Calculated properties

HISS predicts that O vacancy in the vicinity of the a-SiO2/a-La2O3 interface (0.5 Å deep in a-La2O3, measured from interface 1) (remark: one site in one model; a nearby site is lower; a lower state of another sort isn't counted; a lower structure may be missing; the same calculation in HSE06 missed its lab check) has a transition level above valence band of amorphous La2O3 (+2/+1) of 1.65 eV.